Simulation summary

compound & symmetry & method & energy of mixing from Ga2PSb and In2PSb in the P-4m2 structure [meV/atom] \\
\hline
In₃GaP₂Sb₂ & Fmm2, #42 & GGA-PBEsol & 5.937 \\